With RPBE//rev-vdW-DF2, we obtain for the reaction Co(Cp)* → Co(cyclo[CCHCHCHCH])* + H* on Co/Si-terminated CoSi2(110) an Ea from the adsorbed reactant of 0.93 eV.
Calculations on the reaction O-H* + O-Cu(acac)* → (O)2Cu* + Hacac (later ligand exchange; following O-H* + Cu(acac)2 → O-Cu(acac)* + Hacac; the grafted Cu is bonded to one O and one OH of the surface) on OH-terminated amorphous SiO2 (4.1 OH/nm²) (1.45 nm² simulation cell) with ωB97M-V//r2SCAN+rVV10 (remark: not checked against measurements; may be largely strain; one patch of a glass that a learned potential made) yield a net reaction energy to the desorbed, separated products of 1.88 eV, a reaction energy ΔE before by-product desorption, products adsorbed of 0.84 eV and a desorption energy of the gas-phase product of 1.04 eV.
With optB86b-vdW on r2SCAN geometries, we obtain for calcium substituting for silicon (CaSi) in nickel disilicide (NiSi2) [Fm-3m] (remark: not checked against measurements) a dissolution energy of Ca with elemental bulk Ca and Si as reference states of 0.91 eV.
Calculations on a Ga atom (bonded to 4 O; 3.31 Å from the defect) at an O vacancy holding two H (charge 0; as two H on metals; the missing O was bonded to 3 Ga; nearest metals Ga at 1.7 Å, Ga at 1.9 Å, Ga at 2.3 Å, Ga at 3.3 Å and Ga at 3.4 Å) in Ga-Zn-O in the amorphous phase (Ga:Zn at. ratio 5:1) with DFT-r2SCAN (remark: such values missed their lab check; a learned potential made the glass) yield a ⁷¹Ga quadrupolar coupling constant C_Q of -19.7 MHz and an EFG asymmetry parameter η of 0.35.